1. rutile SnO2(110) bearing terminal and bridging OH at 4.7 and 4.7 nm⁻² respectively, O atom (in CH4GaO; bonded to H and Ga; accepting an H bond from O, donating an H bond to O) of the adsorbed product of the step O-GaMe2* + H2O → O-GaMe(OH)* + CH4 (earlier: GaMe3 binds at O-H and loses Me as CH4), adsorption density 0.78 nm⁻²: r²SCAN+rVV10 (remark: the product may have lower forms) interatomic distance between bonded O and H atoms 0.99 Å, interatomic distance between bonded O and Ga atoms 1.84 Å, H···A contact length of the accepted hydrogen bond (D = O) 1.35 Å, donated H-bond length (H···O) 1.69 Å, height along the surface normal, measured from the adsorbate-free slab's topmost heavy atom 1.1 Å
2. (0001) face of hexagonal-phase La2O3 after hydroxylation, with OH at an areal density of 10.0 nm⁻², surface O atom (bonded to H and 2 La, and to Zr of the adsorbate; level with the adsorbate-free surface's top heavy atom) beside the adsorbed product of the step O-H* + O-Zr(NMe2)3* → (O)2Zr(NMe2)2* + HNMe2 (earlier: Zr(NMe2)4 binds at O-H and loses NMe2 as HNMe2), adsorption density 0.83 nm⁻²: r²SCAN+rVV10 (remark: one of several forms of this termination; the surface is metastable, as it has a lower form; the product may have lower forms) interatomic distance between bonded O and H atoms 0.96 Å, length of the shortest oxygen–lanthanum bond 2.54 Å, largest bond length d(O–La) 2.56 Å, O(surface)-Zr(adsorbate) bond distance 2.26 Å
3. α-cristobalite SiO2(101) with 4.9 single silanols per nm², surface O atom (bonded to H and Si, and to In of the adsorbate; donating an H bond to O; 0.3 Å below the adsorbate-free surface's top heavy atom) beside intact adsorbed InMe2Cl, coverage 0.61 per nm²: r²SCAN+rVV10 interatomic distance between bonded O and H atoms 0.98 Å, interatomic distance between bonded O and Si atoms 1.66 Å, O(surface)-In(adsorbate) bond distance 2.35 Å, donated H-bond length (H···O) 2.11 Å